DFT results

Experiment gives Ge (Fd-3m) a Poisson's ratio of 0.27 (298 K), a microindentation hardness of 7.8 GPa, a longitudinal speed of sound of 5400 m/s, a transverse speed of sound of 3.18 km/s (298 K, quasi-isotropic) and a Debye temperature of 360 K (3-layer polytype, calorimetric, fitted where Cm = half of 3R). At the DFT (LDA) level, germanium (Ge) shows a Poisson's ratio (Voigt–Reuss–Hill average) of 0.198, a hardness (Vickers, empirical estimate) of 8.312 GPa, a v_L (polycrystal) of 5.146 km s⁻¹, a transverse wave speed c_T in a polycrystalline solid of 3.158 km s⁻¹ and an elastic Debye temperature θ_D of 371.2 K.
According to DFT (LDA), a 2D form of ordered Zr0.5Ti0.5Te2 (+1.2% biaxial strain in its plane) has a calculated electronic band gap of 0.00 eV.